With PET-OMat-S (machine-learned potential), we obtain for WCrFeAl (space group F-43m) a formation energy of -0.10 eV/atom.

With HSE12+SOC, we obtain for the neutral V(C) defect (next to 3 Nb and 3 Ta) in TiNb2Ta3C6 (space group P-1, No. 2) (24-atom cell) a density of states within about 0.4 eV of the Fermi level of 0.246 states/eV per atom.

With r2SCAN, we obtain for the neutral V(Ti) defect in Ti2Si3 (space group P6_3/mmc, No. 194) (40-atom cell, Si-rich) a formation energy of 2.25 eV.

With HSE06, we obtain for AlRh5 (space group P4/mmm, No. 123) a density of states within about 0.2 eV of the Fermi level of 0.692 states/eV per atom.